## non-crystalline In–Ga–Zn oxide with [In]:[Ga]:[Zn] = 3:2:1, O atom (bonded to 3 In and 1 Ga; 3.95 Å from the defect) at an O vacancy (charge 0; the missing O was bonded to 3 In and 1 Ga; nearest metals In at 1.4 Å, Ga at 2.1 Å, In at 2.3 Å, In at 2.6 Å and Zn at 3.3 Å)
DFT (r2SCAN) results
remark: not checked against measurements; a learned potential made the glass; it may ionize in a larger cell; with the core hole its sign may differ
initial-state O 1s binding-energy shift (relative to its element's mean in the defect-free film): 0.59 eV
initial-state O 1s binding-energy shift (relative to the same atom without the defect): 0.39 eV

## substitutional fluorine impurity (F_O) in amorphous In-Ga-Zn-O of composition In:Ga:Zn = 1:3:6, at an O site originally bonded to Zn at 1.97 Å, Zn at 1.97 Å, Zn at 1.98 Å, Zn at 2.07 Å, Fermi level at the conduction band minimum, against ½F2 and ½O2
DFT (r2SCAN) results
remark: a learned potential made the glass; not checked against measurements; one site in one model; in a larger cell the conduction band may take its electrons; the ion has left its site, so it's more like an interstitial near a neutral vacancy
formation energy (charge -1): 0.37 eV